DFT results

crystal & symmetry & method & V/N [A^3/atom] \\
\hline
Sn$_{2}$PN$_{3}$ & P2$_{1}$, monoclinic & DFT-PBEsol & 13.6 \\